Calculations on a surface Y atom (bonded to 5 O, and to O of the adsorbate; 0.8 Å below the adsorbate-free surface's top heavy atom) beside reacted hexafluoroacetylacetone (enol) (split into C5HF6O2 (on Y) and H (on O)) on bare bixbyite Y2O3(111) (coverage 0.52 per nm²) with r2SCAN ΔSCF on r2SCAN+rVV10 geometries (remark: its lab check passed, but had no case like this; other products may be lower; less sure for a transition metal in a compound) yield an Y 3d5/2 binding energy shift relative to the substrate peak of 0.46 eV, an initial-state contribution to the Y 3d5/2 core-level shift relative to the substrate peak of 0.35 eV and a relaxation contribution to the Y 3d5/2 chemical shift with respect to the substrate peak of 0.11 eV.